Simulation summary

| Formula | Symmetry | Case | Theory | Remark | Result |
|---|---|---|---|---|---|
| breakdown of CHC(O)O already adsorbed on copper (111) into CO2* and CH* | - | - | optB88-vdW//rev-vdW-DF2 | not checked against measurements | ΔE_rxn (species adsorbed separately) 0.00 eV |
| amorphous SrTiO3 | - | reaction Sr-O + H2O → Sr-OH + H-O of one molecule with one Sr-O bond, at one 2.41 Å bond picked for a low product, with the attacked Sr bonded to 7 O, and the leaving O to 1 Ti and 3 Sr at angles of 98°, 112° and 116° to the bond | PBE0-D3(BJ) on r2SCAN+rVV10 geometries | a learned potential made the glass; the attacked bond doesn't fully break | theoretical zone-center band gap of the transition-state supercell 5.66 eV; theoretical zone-center band gap of the reacted supercell 5.61 eV |
| self-diffusion along a symmetrical (10-11)[1-210] tilt grain boundary in hexagonal close-packed titanium | - | - | RPBE | the same calculation in r2SCAN missed its lab check | diffusion activation energy along [1-210], including any defect formation 1.59 eV; diffusion activation energy along [10-1-2], including any defect formation 2.44 eV |
| ZrB2 | P6/mmm | H migration by the interstitial mechanism, at the highest saddle for diffusion within the (001) plane, H next to 2 B | r2SCAN meta-GGA | - | q_Bader(H) -0.70 e; Bader atomic volume of hydrogen 3.8 Å3 |
| ionizing collision of an electron with a free AsH2(CF3) molecule producing AsH(CF3) + H⁺ + 2e | - | - | ωB97M-V//ωB97X-D3(BJ) | not checked against measurements | 0 K thermochemical limit for the reaction 16.56 eV |
| formation of [Cu(C2H4N4)(H2O)2]⁺ from [Cu(H2O)4]⁺ and C2H4N4 in water with loss of 2 H2O | - | ligand, in any protonation state: 3-amino-1,2,4-triazole | LC-ωPBE-D3(BJ)/SMD//B3LYP-D4 with no outer waters | the same calculation in ωB97M-V/SMD missed its lab check; the method's mean absolute error on like measurements is 8.8 log units | log10 of the complex formation constant at 25 °C 8.7 |
| non-crystalline InGaZnO4 | - | O atom (bonded to 1 In, 1 Ga and 2 Zn; 2.65 Å from the defect) at an O vacancy (charge +2; the missing O was bonded to 1 In, 1 Ga and 2 Zn; nearest metals Zn at 1.9 Å, Ga at 2.4 Å, Zn at 2.5 Å, In at 2.6 Å and Ga at 3.4 Å) | LAK on r2SCAN geometries | such values missed their lab check; a learned potential made the glass; includes a lasting rearrangement of the glass; the sign means little, as η is near 1 | ¹⁷O QCC (C_Q) -2.92 MHz |
| LaNi2Sn2 | I4/mmm | r2SCAN structure | r2SCAN meta-GGA | - | product of bulk resistivity and electron mean free path for current along a, with constant mean free path 13.5 ×10⁻¹⁶ Ω m²; ρ₀λ product along c (constant mean free path approximation) 10.6 ×10⁻¹⁶ Ω m²; product of bulk resistivity and electron mean free path ρ_0λ (constant λ, conductivity averaged over directions) 12.4 ×10⁻¹⁶ Ω m² |
| amorphous In-Ga-Zn oxide (In:Ga:Zn = 1:1:4) | - | O atom (neighbours Zn at 1.97 Å (which has 3 O), Zn at 1.99 Å (4 O), In at 2.12 Å (6 O), Zn at 2.15 Å (4 O); H at 2.24 Å; 2.04 Å from the defect) at an O vacancy holding one H (charge -1; as H on metal; the missing O was bonded to 4 Zn; nearest metals Zn at 1.5 Å, Zn at 1.7 Å, In at 2.1 Å, Zn at 2.7 Å and Zn at 3.3 Å) | HSE06 ΔSCF on r2SCAN geometries | not checked against measurements; a learned potential made the glass; it may ionize in a larger cell; metals trap two of the electrons, and in HSE06 such forms are almost never as stable as charge +1; without the cell's charged background, about 0.2 eV higher per unit of positive charge | O 1s chemical shift in binding energy, referenced to the average of all O sites in the defect-free film -0.88 eV |
| Si(100)-(2×1), with one H on each dimer atom | - | reaction Si-H* + GeH4 → Si-GeH3* + H2, 1.18 nm² cell, gas at 10 Pa | transition-state theory on optB88-vdW//r2SCAN+rVV10 | r2SCAN+rVV10 missed its lab check on sticking probabilities; a lower path may exist; an upper limit; with estimated vibrations | lg(r_net / s⁻¹) per site, competing pathways excluded, T = 150 °C -20.6; lg(r_net / s⁻¹) per site, competing pathways excluded, T = 250 °C -16.3; lg(r_net / s⁻¹) per site, competing pathways excluded, T = 350 °C -13.2; lg(r_net / s⁻¹) per site, competing pathways excluded, T = 450 °C -11.0 |
| adsorbed cyclo-CCHCHCCHCH on the (110) surface of tungsten | - | - | rev-vdW-DF2 | this method missed its lab check | formation energy w.r.t. CH4(g) + H2(g) 5.14 eV |
| monoclinic (P21/c) Hf0.5Zr0.5O2 with La on 12.5% and Ge on 6.25% of cation sites and compensating vacancies on 3.12% of O sites | - | fully relaxed, single Hf13Zr13La4Ge2O62 SQS | r2SCAN+rVV10 | - | calculated density 7.622 g/cc; effective polar phonon frequency 316 cm^-1 |